{"compound": "tetragonal ordered In₀.₂₅Ga₀.₂₅Al₀.₅N", "space_group": "#111", "system": "+2.25% shear strain between [110] and [001]", "method": "PBEsol", "conduction-band effective mass [mₑ]": 0.21}
{"compound": "tetragonal ordered Mg₀.₅Hg₀.₅I₂", "space_group": "#115", "method": "PBE+D3", "conduction-band effective mass [mₑ]": 0.35}
{"compound": "orthorhombic ordered GeS₀.₅Se₀.₅", "space_group": "#31", "method": "revTPSS", "conduction-band effective mass [mₑ]": 0.59}
{"compound": "monoclinic ordered W₀.₅Mo₀.₅SSe", "space_group": "#6", "system": "+1% biaxial strain in the (001) plane", "method": "GFN1-xTB (tight binding)", "conduction-band effective mass [mₑ]": 0.91}